PtSnSe (space group Pca21) by r²SCAN → highest polar LO phonon frequency 218 cm-1
K3Tm(PO4)2 (space group P21/m) by r²SCAN → highest polar LO phonon frequency 1136 cm-1